DFT results

## Pt4NiY [#65]
r²SCAN results
remark: doubtful: it includes the strain energy of another functional's geometry
ΔE_mix vs. P6/mmm YNi5 and P6/mmm YPt5: -67.79 meV/atom

## YNi2Pt3 [Cmmm]
r²SCAN results
remark: doubtful: it includes the strain energy of another functional's geometry
ΔE_mix vs. P6/mmm YNi5 and P6/mmm YPt5: -97.80 meV/atom